Simulation summary

formula & case & functional & minimum Cl–Cu separation [angstrom] & net atomic charge of the Cl solute from Bader analysis [e] & expansion normal to the boundary relative to the clean boundary [angstrom] \\
\hline
Cl at the [1-10]-tilt Σ11 (113) symmetric grain boundary in fcc Cu & on Cu sites, solute coverage 4.72 atoms/nm² & r²SCAN & 2.35 & -0.61 & 0.26 \\